First-principles data

orthorhombic CdSbSe2Cl (space group Pnma, no. 62)
functional: r²SCAN+rVV10
hole mass in the heaviest direction: 3.35 mₑ
holes' distance to the next band at their edge: 0.20 eV
holes' least distance to the next band, among the states near their edge: 0.00 eV
distance from the holes' edge to the other spin's: 0.00 eV

CTGS (calcium tantalum gallium silicate), (02-21) slab
functional: r2SCAN
surface energy: 1.25 J/m2

tetragonal BaPb2Bi2 (space group I4/mmm, no. 139)
functional: r²SCAN+rVV10
density: 8.84 g/cm³
energy above competing phases: 70 meV/atom
cohesive energy: 3.13 eV/atom
states at Fermi level: 0.51 per eV per atom

triclinic PbAu2F8 (space group P-1, no. 2)
functional: r²SCAN+rVV10
net magnetic moment: 0.00 μB/atom

tetragonal Fe3Ni12Zn (space group P4/mmm, no. 123)
functional: r2SCAN
bulk modulus: 206 GPa

Na7Cd (space group Fm-3m)
functional: r2SCAN
volume: 33.2 Å³/atom

triclinic Zn3In2O6 (space group P1, no. 1)
functional: HSE06
formation energy: -1.55 eV/atom

rhombohedral CdZnS2 (space group R3m, no. 160), temperature: 300
functional: Boltzmann equation in PET-MAD, on a structure that the potential relaxed and DFT didn't
share of the lattice thermal conductivity that is tunnelling between modes at 300 K by the Boltzmann equation in a learned potential: 1.00 %
share of the heat-carrying phonons' scattering that is by four-phonon collisions at 300 K by the Boltzmann equation in a learned potential: 23.0 %
free path beyond which half of the heat is carried at 300 K by the Boltzmann equation in a learned potential: 96.1 nm
lattice thermal conductivity along a at 300 K by the Boltzmann equation in a learned potential: 9.43 W/(m K)
lattice thermal conductivity along b at 300 K by the Boltzmann equation in a learned potential: 9.43 W/(m K)
lattice thermal conductivity along c at 300 K by the Boltzmann equation in a learned potential: 8.87 W/(m K)

chalcopyrite zinc silicon diarsenide
functional: strained cells' levels (r²SCAN, without spin-orbit coupling)
holes' deformation potential: 1.7 eV

rhombohedral Ag3SnTe3 (space group R-3, no. 148)
functional: r2SCAN
net magnetic moment: 0.00 μB/atom

(112)-oriented monoclinic Hf5O2 surface (space group C2/c, no. 15)
functional: r2SCAN
surface energy: 1.92 J/m2

trigonal GaAlN2 (space group P3m1, no. 156)
functional: PBEsol, with HSE06's band energies
weighted electron mobility, the mobility times the density-of-states mass to the power 3/2: 130 cm²/(V s)

orthorhombic TaAl2 (space group Immm, no. 71)
functional: r2SCAN
formation energy: -0.13 eV/atom

rhombohedral ZnAlPSe (space group R3m, no. 160)
functional: HSE06 with spin-orbit coupling where it matters, at 300 K
density-of-states mass of the holes in HSE06: 0.78 mₑ

orthorhombic Tl2PbO4 (space group Pnma, no. 62)
functional: HSE06
theoretical band gap: 2.10 eV

hexagonal Ti2Ge (space group P6_3/mmc, no. 194)
functional: r²SCAN, intrinsic part, bands filled at 300 K
remark: without its moments
spin Hall conductivity in r2SCAN: -220 ħ/e S/cm
spin Hall conductivity in r2SCAN with the spin along its own flow: 114 ħ/e S/cm

aluminium antimonide (AlSb)
functional: Boltzmann equation in r²SCAN+rVV10
share of the lattice thermal conductivity that is tunnelling between modes at 300 K by the Boltzmann equation in r2SCAN: 1.00 %
ratio of the best direction's lattice thermal conductivity to the worst's at 300 K by the Boltzmann equation in r2SCAN: 1.00
lattice thermal conductivity in its worst direction at 300 K by the Boltzmann equation in r2SCAN: 56.30 W/(m K)
mean width of the phonons, as a share of their frequency, at 300 K by the Boltzmann equation in r2SCAN: 0.20 %
mean lattice thermal conductivity in r2SCAN with dispersion forces at 300 K: 56.3 W/(m K)
experiment: thermal conductivity = 57 W/(m K) (zincblende, 298 K)

Sr2Pt2In (space group C2/c)
functional: r2SCAN
width of the hyperbolic range of photon energy: 0.00 eV
chroma C*: 4
lightness L*: 78
redness a*: 0.00
yellowness b*: 4
least plasma energy over polarisations: 2.02 eV

tetragonal Ba2BiH (space group P4/nmm, no. 129)
functional: HSE06
theoretical band gap: 1.13 eV

monoclinic BaSr3Zr4O12 (space group Pm, no. 6)
functional: r2SCAN
lattice thermal conductivity in its best direction at 300 K by the Boltzmann equation in r2SCAN: 2.81 W/(m K)

orthorhombic sodium yttrium orthosilicate (NaYSiO4) (space group Pnma, no. 62)
functional: r2SCAN
lattice thermal conductivity in its best direction at 300 K by the Boltzmann equation in r2SCAN: 6.41 W/(m K)

monoclinic Ca2Mg2As2O (space group C2/m, no. 12)
functional: HSE06
theoretical least direct gap: 1.99 eV

Al2S3 (space group R-3c)
functional: r²SCAN's bands fitted to HSE06's (with spin-orbit coupling)
band gap of the bands used, in HSE06 with spin-orbit coupling: 3.39 eV

Zr2Ge (space group I4/mcm), (103) surface
functional: PBEsol
work function: 3.67 eV